Simulation summary

Hf3Ge3N8 [P-6] / PET-OMAD-S+D3(BJ) (machine-learned potential) / energy of formation -0.84 eV/atom
ordered Hf0.5Zr0.5Se2 [Cmmm] / DFT-PBEsol / energy of formation -1.18 eV/atom
ordered Sc0.25Ga0.25Al0.5N [Pm] / PET-OMat-S (machine-learned potential) / energy of formation -1.22 eV/atom
HfMo2N3 [P-3m1] / DFT-PBEsol / energy of formation -0.81 eV/atom
Ta3WC4 [Pmmm] / DFT-r2SCAN / energy of formation -0.48 eV/atom
NaAgO [P-43m] / SevenNet-l3i5 (machine-learned potential) / energy of formation -0.57 eV/atom
rutile TiO2 [P42/mnm] / DFT (LDA) / energy of formation -3.43 eV/atom; vs lab value: formation enthalpy = -218 kcal/mol (rutile, 298 K)
AgP2 [P21/c] / DFT-PBEsol / energy of formation -0.04 eV/atom; vs lab value: formation enthalpy = -0.155 eV/atom (298 K, relative to white phosphorus)